Simulation summary

Ge3Si3N8 [Cc, No. 9] (+3% biaxial (010) strain at constant perpendicular cell length) was studied in PBE (remark: doubtful), where its hole mass (harmonic mean over directions) equals 1.619 m_e.

GeSi2N4 [R3m, No. 160] was studied in PBE, where its volume equals 9.0 Å³/atom.

PbGeSi2O8 [P3, No. 143] was studied in revTPSS, where its hole mass (harmonic mean over directions) equals 3.022 m_e.

A sheet of GeSb2Se2Te2 (-0.75% biaxial strain in its plane) was studied in RPBE (remark: doubtful), where its electron affinity equals 4.96 eV.

Ge4SSe2Te [Pm, No. 6] (Pm chemical order, 22% hetero-pairs) was studied in LDA (remark: doubtful: it includes the strain energy of another functional's geometry), where its energy relative to the Pm order with 44% unlike pairs equals -2.522 meV/atom.

Within r²SCAN, antifluorite Na2S [Fm-3m] (+1.6% biaxial strain in the (001) plane) is found to have an energy relative to the unstrained cell of 2.115 meV/atom and a mean in-plane stress, positive in tension of 1.043 GPa.

Within r²SCAN, Li4CrF7 [F-43m, No. 216] is found to have a largest spin moment on one atom of 2.880 μB.

TiN (in the ScN lattice) was studied in LDA (remark: without LO-TO splitting), where its top optical phonon equals 346 cm-1.